DFT results

We ran r2SCAN+rVV10 on the removal of one surface atom as SiH4(g) on Si(110), with one H on each top Si atom, after adsorbing 6.4 H per nm² (1.25 nm² cell) (remark: not checked against measurements; a rebuilt layer, which a real surface needn't reach; an upper bound) and found that its removal energy (at the easiest site found, with any ligands taken from the surface) is 2.13 eV. We ran optB88-vdW//rev-vdW-DF2 on the decomposition of surface-bound NH₃ to surface-bound NH₂ and H on Mo(110) with 1.7 coadsorbed C₆H₆ per nm² (slab area 1.75 × 10⁻¹⁴ cm² per cell) (remark: the same calculation in rev-vdW-DF2 missed its lab check on clean surfaces' barriers; the clean surface's cell may differ in width) and found that its energy of the transition state less that on the clean surface, both relative to the gas is 0.15 eV. We ran HSE06 on the (Hᵢ + Hᵢ) complex in alpha-quartz silicon(IV) oxide in P3₂21 (charge -1, spin 1/2, about C2 symmetry, nucleus: Si with 2 H at 1.63 Å and 4 O at 1.68 to 1.73 Å, 1.63 Å from the atom with the most spin) (remark: this charge is never the stable one; the isotropic part lacks core polarization) and found that its isotropic ²⁹Si hyperfine coupling a is 60.9 MHz and its axial ²⁹Si hyperfine coupling b (A∥ = a + 2b) is -12.6 MHz. We ran HSE06 (partly with r2SCAN force constants) + T-matrix and Boltzmann transport on Se_{C} in cubic diamond (carbon) (1 × 10²⁰ neutral defects per cubic centimeter) (remark: the same calculation in r2SCAN missed its lab check; from a small supercell, whose images affect the defect strongly; rough, as an atom is too loosely held to be harmonic; rough, as it relaxed to another structure than r2SCAN's; that move may be an artifact of one k-point; rough, as its distortion may be an artifact of one k-point) and found that its lattice thermal conductivity at 300 K (free paths limited by boundaries to 20 nm) is 57.5 W/(m K), its lattice thermal conductivity at 300 K (free paths limited by boundaries to 100 nm) is 132 W/(m K) and its lattice thermal conductivity at 300 K (free paths limited by boundaries to 1000 nm) is 202 W/(m K). When polar orthorhombic (Pca21) Hf0.5Zr0.5O2 with Lu on 18.8% of the cation sites and compensating vacancies on 4.69% of the O sites (stress-free, one quasi-random Hf13Zr13Lu6O61 cell) is calculated with PBEsol (remark: not checked against measurements; the polar phase is strongly distorted), the lattice constant a is 5.228 Å, the lattice constant b is 5.073 Å and the lattice constant c is 5.113 Å. We ran DD-PBE0 on hydrogen interstitial defect in amorphous In-Ga-Zn oxide of metal composition In:Ga:Zn = 4:2:3 (number of atoms: 168, sample index: 4) (remark: a learned potential made the glass; the activation energy is too high, to judge by measurements) and found that its long-range migration barrier from the deepest site (charge +1) is 1.76 eV. When a Ga atom (bonded to 4 O at 1.83 to 1.90 Å) in a-GaZnO (Ga:Zn = 1:5) (pristine structure from quench run 1) is calculated with LAK on r2SCAN geometries (remark: such values missed their lab check; a learned potential made the glass), the quadrupole coupling C_Q of ⁷¹Ga is 22.0 MHz. We ran r2SCAN+rVV10 on tetragonal HfO₂:Te (P42/nmc, Te at 6.25% of cations) (fully relaxed Hf₃₀Te₂O₆₄ supercell, one special quasi-random structure) (remark: this method missed its lab check; the tetragonal cell is distorted, and is tetragonal only on average) and found that its mean static permittivity (at fixed strain) is 35.4, its lowest principal static permittivity (at fixed strain) is 21.5, its middle principal static permittivity (at fixed strain) is 36.5 and its highest principal static permittivity (at fixed strain) is 48.2. We ran r2SCAN on hydrogen interstitial (H_i) in amorphous InGaZnO₄ (number of atoms: 168, sample index: 6) (remark: a learned potential made the glass; not checked against measurements) and found that its mean energy over all O sites, relative to the most stable form found (charge +1) is 0.91 eV and its standard deviation of the energy over all O sites (charge +1) is 0.44 eV. When the gas-phase reaction SiCpF3 → SiF3 + Cp is calculated with a collision-limit estimate on PBE0-D3(BJ) (remark: not checked against measurements), the log10 of an upper bound on the high-pressure rate constant in s⁻¹ (200 °C) is -16.7, the log10 of an upper bound on the high-pressure rate constant in s⁻¹ (300 °C) is -10.3 and the log10 of an upper bound on the high-pressure rate constant in s⁻¹ (400 °C) is -5.9. We ran r2SCAN on an O atom (bonded to 1 In, 1 Ga and 1 Zn at 1.80 to 2.11 Å) in a-In–Ga–Zn–O with cation ratio In:Ga:Zn = 2:2:1 (pristine structure from quench run 2) (remark: such values missed their lab check; a learned potential made the glass) and found that its quadrupole coupling C_Q of ¹⁷O is 5.94 MHz and its field-gradient asymmetry η is 0.25. When SiH₂I₂* → SiHI₂* + H* on O-precovered, Si-terminated tetragonal MoSi₂(112) (12.1 O/nm²) (slab area 1.24 × 10⁻¹⁴ cm² per cell) is calculated with optB88-vdW//rev-vdW-DF2 (remark: the same calculation in rev-vdW-DF2 missed its lab check on clean surfaces' barriers; the layer has a lower arrangement that the search missed; the surface itself rearranges; may include a further rebuilding of the surface), the energy of the transition state relative to the gas-phase reactant is 0.19 eV. When the gas-phase reaction SiH3(OCH2CF3) → SiH3 + OCH2CF3 is calculated with CCSD(T)//PBE0-D3(BJ) (remark: not checked against measurements), the bond dissociation enthalpy at 298 K is 468.1 kJ/mol. We ran LC-ωPBE-D3(BJ)/SMD//B3LYP-D4 on the aqueous cleavage of the Si-O bond of SiF3-OB(OH)3⁻ (a cluster model of borosilicate glass) by acid hydrolysis with H3O⁺ (with 3 extra explicit water molecules and 1 M etchant, via an associative route) (remark: this method missed its lab check) and found that its Gibbs energy of the reactant complex relative to the separated reactants (25 °C) is -2.9 kJ/mol, its Gibbs energy of the first transition state relative to the separated reactants (Si-O forms, 25 °C) is 19.8 kJ/mol, its Gibbs energy of the first intermediate relative to the separated reactants (adduct, 25 °C) is 10.6 kJ/mol, its Gibbs energy of the second transition state relative to the separated reactants (H transfer, 25 °C) is 21.0 kJ/mol, its Gibbs energy of the second intermediate relative to the separated reactants (adduct, 25 °C) is 10.4 kJ/mol and its Gibbs energy of the third transition state relative to the separated reactants (H transfer, 25 °C) is 13.3 kJ/mol. We ran r2SCAN+rVV10 on rev-vdW-DF2 geometries on an ordered monolayer of the carboxylic acid C3H6O2 (R-COOH → RCOO* + ½ H2, R = ethyl) on bare Cu(100) (remark: not checked against measurements; a small difference, which magnifies errors) and found that its reaction energy per added molecule (on going from 3.94 to 4.51 per nm², negative if favourable) is -1.4 eV and its reaction energy per added molecule (on going from 4.51 to 5.26 per nm², negative if favourable) is -1.5 eV. We ran rev-vdW-DF2 on the reaction Al(CH3)2Cl* → Al(CH3)Cl* + CH3* on Al/Rh-terminated RhAl(110) (remark: this method puts whole depositions too far uphill) and found that its reaction energy (each species adsorbed separately) is -0.15 eV.